Computed values

| Compound | Theory | Interface energy [J/m²] |
|---|---|---|
| Ru₂Si/Si (001) interface, with Se segregated at the interface | DFT-r2SCAN | -0.17 |
| NiZn/Ga₂AsSb (110) interface | DFT-r2SCAN | 0.84 |
| NiAl/AlAs (001) interface | DFT-r2SCAN | 1.34 |
| Zr₂Si/AlAs (001) interface | DFT-r2SCAN | 0.45 |
| ZrVSi on 3C-SiC(110) | DFT-r2SCAN | 2.20 |
| CoSi2 on Si(111), with segregated H | DFT-r2SCAN | 0.87 |
| Cd/InGaAs₂ (110) interface | DFT-r2SCAN | 0.47 |
| Zr₅Si₃/Si (001) interface, with F segregated at the interface | DFT-r2SCAN | 0.22 |
| RuAl/GaP (001) interface | DFT-r2SCAN | 0.94 |
| Sc₂Pt/ZnTe (001) interface | DFT-r2SCAN | 0.01 |
| AuCu on AlN(10-10) | DFT-r2SCAN | 2.09 |
| PdSi/CdSe (101̄0) interface | DFT-r2SCAN | 0.74 |
| LaIr₂/BeTe (110) interface | DFT-r2SCAN | -0.19 |
| Ru₂Si/Ge (110) interface | DFT-r2SCAN | 0.43 |
| ZrSi₂/InP (110) interface | DFT-r2SCAN | 0.70 |
| YPd₃/diamond (001) interface | DFT-r2SCAN | 4.12 |
| Au₅Sn/α-Ga₂O₃ (0001) interface | DFT-r2SCAN | 0.66 |
| Ca5Si3 on Si(111) | DFT-r2SCAN | 0.46 |
| NiSi₂/H-terminated diamond (001) interface | DFT-r2SCAN | 1.13 |
| NiSi₂/Si (111) interface | DFT-r2SCAN | 0.35 |
| TiZn₃/3C-SiC (110) interface | DFT-r2SCAN | 2.06 |
| PtGa₂/SiGe (110) interface | DFT-r2SCAN | 0.69 |
| Ta2Co on Ge(110) | DFT-r2SCAN | 0.97 |
| V₃Pt/F-terminated diamond (110) interface | DFT-r2SCAN | -2.03 |
| WIr₃/BP (001) interface | DFT-r2SCAN | 1.76 |
| TiSi₂/Si (001) interface, with Li segregated at the interface | DFT-r2SCAN | 1.42 |
| ScB2 on ZnS(001) | DFT-r2SCAN | 0.54 |
| PdGa/ZnO (0001̄) interface | DFT-r2SCAN | 1.31 |
| MoSi₂/Si (111) interface, with Ba segregated at the interface | DFT-r2SCAN | 1.55 |
| V₃Si/GaAs (110) interface | DFT-r2SCAN | 1.06 |
| TiSi2 on AlGaSb2(001) | DFT-r2SCAN | 1.22 |
| LaIr₅/Ge (001) interface | DFT-r2SCAN | -0.70 |